{"formula": "MgCd3Zn2S6", "sg": "P3m1", "case": "-2% biaxial strain in the (11-20) plane", "xc": "r2SCAN", "harmonic mean of the directional hole effective masses [m₀]": 0.591, "E_strain [meV/atom]": 5.752, "half-trace of the in-plane stress tensor (compression negative) [GPa]": -1.839}
{"formula": "Al₄Ga₂P₅As", "sg": "Cm", "xc": "LDA", "harmonic mean of the directional hole effective masses [m₀]": 0.302}
{"formula": "Tl2HgSnS4", "sg": "C2", "case": "on the lattice of Cs2HgSnS4", "xc": "r2SCAN", "remark": "doubtful", "harmonic mean of the directional hole effective masses [m₀]": 1.039}
{"formula": "C₁₀H₁₀O₄Te₂", "sg": "P-1", "xc": "r2SCAN+rVV10", "harmonic mean of the directional hole effective masses [m₀]": 1.282}
{"formula": "PdRb₂SSe", "sg": "Cm", "xc": "PBEsol", "remark": "doubtful", "harmonic mean of the directional hole effective masses [m₀]": 1.455}
{"formula": "Ag₂SrS₂", "sg": "I4₁/amd", "xc": "r2SCAN", "harmonic mean of the directional hole effective masses [m₀]": 0.509}
{"formula": "alpha-quartz germanium(IV) oxide", "sg": "P3₁21", "case": "ε_[0001] = -2%, uniaxial", "xc": "r2SCAN", "remark": "doubtful", "harmonic mean of the directional hole effective masses [m₀]": 4.195}
{"formula": "K2PdF6", "sg": "Fm-3m", "xc": "r2SCAN", "remark": "doubtful", "harmonic mean of the directional hole effective masses [m₀]": 4.945}
{"formula": "C₁₄H₈S₂", "sg": "P2₁/c", "case": "at a pressure of 2 GPa", "xc": "r2SCAN+D4", "harmonic mean of the directional hole effective masses [m₀]": 2.028}
{"formula": "Sr₂OTe", "sg": "P4/nmm", "xc": "OFR2", "harmonic mean of the directional hole effective masses [m₀]": 0.692}
{"formula": "Bi2YS4Cl", "sg": "C2/m", "xc": "r2SCAN", "harmonic mean of the directional hole effective masses [m₀]": 0.856, "arithmetic mean of the Voigt and Reuss shear moduli [GPa]": 22.40, "modulus of elasticity (Hill average) [GPa]": 56.27, "VRH Poisson's ratio": 0.256, "longitudinal sound velocity v_l (polycrystalline) [km s⁻¹]": 3.490}
{"formula": "silver(I) dicyanamide", "sg": "Pnma", "case": "under biaxial strain of +1.5% in the (001) plane", "xc": "PBEsol", "harmonic mean of the directional hole effective masses [m₀]": 1.159, "E_strain [meV/atom]": 0.141, "half-trace of the in-plane stress tensor (compression negative) [GPa]": 0.196}
{"formula": "C₂₀Br₁₄N₄", "sg": "P-1", "case": "at a pressure of 3 GPa", "xc": "HSE06+D3", "remark": "doubtful", "harmonic mean of the directional hole effective masses [m₀]": 1.966}
{"formula": "K₃SeO₄F", "sg": "I4/mcm", "case": "under +2.25% shear between [100] and [001]", "xc": "r2SCAN", "remark": "doubtful", "harmonic mean of the directional hole effective masses [m₀]": 3.031}
{"formula": "ZrAu₃NaTe₄", "sg": "P-42m", "case": "under biaxial strain of -1.2% in the (100) plane", "xc": "PBEsol", "remark": "doubtful", "harmonic mean of the directional hole effective masses [m₀]": 0.593}
{"formula": "LiLuNiGe", "sg": "F-43m", "case": "on the lattice of LiLuNiSi", "xc": "LAK", "harmonic mean of the directional hole effective masses [m₀]": 0.273, "largest on-site spin moment [Bohr magnetons]": 0.000}
{"formula": "CdI2-type ytterbium diiodide", "sg": "P-3m1", "xc": "rev-vdW-DF2", "remark": "4f levels left out", "harmonic mean of the directional hole effective masses [m₀]": 0.866}
{"formula": "Ba2MgHgO4", "sg": "P2/m", "xc": "LDA+U", "remark": "doubtful", "harmonic mean of the directional hole effective masses [m₀]": 1.320}
{"formula": "cadmium hafnate", "sg": "R-3", "xc": "HSE06", "remark": "doubtful", "harmonic mean of the directional hole effective masses [m₀]": 1.811}
{"formula": "Zn₂MgCa₃N₂P₂", "sg": "Pm", "xc": "r2SCAN+D4", "harmonic mean of the directional hole effective masses [m₀]": 0.304}
{"formula": "BeCN₂", "sg": "I-42d", "case": "+1.5% equibiaxial strain in (001), other strain components zero", "xc": "PBEsol", "harmonic mean of the directional hole effective masses [m₀]": 1.708, "E_strain [meV/atom]": 1.874, "half-trace of the in-plane stress tensor (compression negative) [GPa]": 2.402}
{"formula": "Bi₂AuK₂Cs₃", "sg": "R-3m", "case": "under +1.8% shear between [0001] and [11-20]", "xc": "PBEsol", "harmonic mean of the directional hole effective masses [m₀]": 0.837, "E_strain [meV/atom]": 0.170, "shearing stress (τ) [GPa]": 0.087}
{"formula": "calcium disulphide", "sg": "C2/c", "xc": "PBEsol", "harmonic mean of the directional hole effective masses [m₀]": 0.979}
{"formula": "Ga₂Li₂SiS₆", "sg": "Cc", "xc": "r2SCAN", "harmonic mean of the directional hole effective masses [m₀]": 0.956}
{"formula": "tetragonal bismuth(III) oxybromide", "sg": "P4/nmm", "case": "under biaxial strain of -4.5% in the (001) plane", "xc": "LAK", "remark": "doubtful", "harmonic mean of the directional hole effective masses [m₀]": 1.361}
{"formula": "ZnSr₂O₃", "sg": "P-3m1", "xc": "r2SCAN", "remark": "doubtful", "harmonic mean of the directional hole effective masses [m₀]": 1.193}
{"formula": "C₂H₆Zn", "sg": "P2₁/c", "xc": "rVV10", "remark": "doubtful", "harmonic mean of the directional hole effective masses [m₀]": 2.079}
{"formula": "Al₂STe₂", "sg": "Imm2", "xc": "PBEsol", "harmonic mean of the directional hole effective masses [m₀]": 0.491, "arithmetic mean of the Voigt and Reuss shear moduli [GPa]": 16.81, "modulus of elasticity (Hill average) [GPa]": 41.15, "VRH Poisson's ratio": 0.224, "longitudinal sound velocity v_l (polycrystalline) [km s⁻¹]": 3.444}
{"formula": "indium(II) sulfide", "sg": "P6₃/mmc", "case": "at a pressure of 2 GPa", "xc": "LDA", "harmonic mean of the directional hole effective masses [m₀]": 0.236}
{"formula": "InAlCdS₂Te₂", "sg": "C2", "xc": "PBEsol+D3(BJ)", "harmonic mean of the directional hole effective masses [m₀]": 0.269}
{"formula": "PbGe₄SiN₈", "sg": "I-4", "xc": "SCAN+rVV10", "harmonic mean of the directional hole effective masses [m₀]": 1.423}
{"formula": "scheelite-type calcium molybdenum oxide", "sg": "I4₁/a", "xc": "BEEF-vdW", "harmonic mean of the directional hole effective masses [m₀]": 2.417}